Calculations on a (110)-oriented Rb2CdZn2O4 surface (C2/m, #12) (6.5 Å slab) with r2SCAN+D4 yield an ionization potential of 4.23 eV.
Calculations on a (010)-oriented YSeO3F surface (P21/m, #11) (14.0 Å slab) with HSE yield an ionization potential of 7.54 eV.
Calculations on the (001) surface of TlFeBr4 (Pnna) (15.2 Å film) with r²SCAN (remark: not the ground state) yield an ionization potential of 7.10 eV.
With GGA-PBEsol, we obtain for a (100)-oriented ordered CdS0.6Se0.4 surface (Imm2, #44) (8.4 Å slab) an ionization potential of 5.88 eV.
With LDA, we obtain for a sheet of GaSBr (Pmn21) (2 layers) an ionization potential of 6.27 eV.
With PBEsol+D3, we obtain for a two-dimensional (2D) nanosheet of Sb2SSe2 (R3m, #160) (N = 2 layers) (remark: doubtful) an ionization potential of 6.03 eV.
With rev-vdW-DF2, we obtain for a sheet of Al2Si2P3Br3 (P31m) (1 layer) (remark: doubtful) an ionization potential of 6.33 eV.
With HISS, we obtain for a two-dimensional (2D) nanosheet of CuS2C2O6F6 (P-1, #2) (N = 2 layers) an ionization potential of 9.40 eV.
With HSE, we obtain for a (100)-oriented MgAl2GeN4 surface (I-42m, #121) (9.0 Å slab) an ionization potential of 6.62 eV.
With GGA-PBEsol, we obtain for the (010) surface of Hg2Zn3S4Se (Cm) (3.9 Å film) an ionization potential of 5.81 eV.
Calculations on a (100)-oriented LaInOSe2 surface (P4/nmm, #129) (4.1 Å slab) with PBEsol+D3(BJ) yield an ionization potential of 5.15 eV.
With r2SCAN+rVV10, we obtain for a two-dimensional (2D) nanosheet of silicon monophosphide (SiP) an ionization potential of 6.20 eV.
With BEEF-vdW, we obtain for an antimony atom occupying a sulfur lattice site (site 1 of 2) in a sheet of ZrS2Br2 (doped with 25% antimony) (remark: doubtful) an ionization potential of 5.74 eV.
With sX-LDA, we obtain for a two-dimensional (2D) nanosheet of Bi2Sb2STe5 (P2/m, #10) (1 ML) an ionization potential of 5.58 eV.
Calculations on a (11-20)-oriented CaAgF3 surface (R3c, #161) (11.9 Å slab) with GGA-PBEsol yield an ionization potential of 5.80 eV.
With r²SCAN, we obtain for the (11-20) surface of Sc2SiSe (R-3m) (3.8 Å film) an ionization potential of 4.48 eV.
With HISS, we obtain for the (11-20) surface of potassium sulfhydrate (KHS) (R3m, #160) (7.4 Å slab) an ionization potential of 5.80 eV.
With TM, we obtain for a thin (100)-oriented layer of Ca4GeS5 (thickness ≈ 9 Å, indices referred to the ordered cell, Zn substituted for the outermost Ca) an ionization potential of 5.42 eV.
With rVV10, we obtain for a two-dimensional (2D) nanosheet of Sb2SeTe2 an ionization potential of 5.29 eV.
Calculations on a (11-20)-oriented SnHgS2 surface (P-3m1, #164) (7.3 Å slab) with r²SCAN yield an ionization potential of 5.24 eV.
Calculations on a (100)-oriented CsBeF3 surface (P212121, #19) (9.6 Å slab) with r2SCAN-L yield an ionization potential of 6.78 eV.
Calculations on a (11-20)-oriented NaCuBrI surface (P3m1, #156) (10.8 Å slab) with BEEF-vdW yield an ionization potential of 4.87 eV.
Calculations on the (100) surface of RbAuSeS2 (C2/c) (12.1 Å film) with r²SCAN yield an ionization potential of 5.03 eV.
Calculations on a (100)-oriented CdHgZnS3 surface (P21, #4) (12.0 Å slab) with LDA yield an ionization potential of 5.92 eV.
With HISS, we obtain for a (001)-oriented Sr2CuP2O8 surface (C2/m, #12) (18.8 Å slab) (remark: not the ground state) an ionization potential of 7.82 eV.
Calculations on the (010) surface of Al2PN (Cm) (10.4 Å film) with GGA-PBEsol yield an ionization potential of 5.65 eV.
Calculations on a (11-20)-oriented Ga3B2NP4 surface (R3m, #160) (3.4 Å slab) with optPBE-vdW yield an ionization potential of 5.85 eV.
With HISS, we obtain for a (100)-oriented KNaGdTaO5 surface (P4/nmm, #129) (11.3 Å slab) an ionization potential of 5.51 eV.
With LDA, we obtain for a (010)-oriented GaAl4PAs4 surface (Cm, #8) (6.0 Å slab) an ionization potential of 5.53 eV.
With r2SCAN+rVV10, we obtain for a sheet of TaGaOCl4 (C2) (1 layer) an ionization potential of 7.16 eV.
Calculations on a (11-20)-oriented La2LuScO6 surface (P-6m2, #187) (7.5 Å slab) with r2SCAN+D3(BJ)-ATM yield an ionization potential of 4.70 eV.
With HSE03, we obtain for a (100)-oriented RbNbAsO5Cl surface (P4/nmm, #129) (10.0 Å slab) an ionization potential of 8.00 eV.